[PBEsol ΔSCF on r2SCAN+rVV10 geometries] clean Co(0001), surface Co atom (bonded to H and 9 Co, and to S of the adsorbate; 0.2 Å above the adsorbate-free surface's top heavy atom; one of 2 alike) beside reacted H2S (split into S (on Co) and 2 × H (on Co)), coverage = 1.19/nm2 (remark: other products may be lower; about the mean of a spin-split line): binding energy offset of the cobalt 2p3/2 photoemission peak from the substrate's own peak = -0.11 eV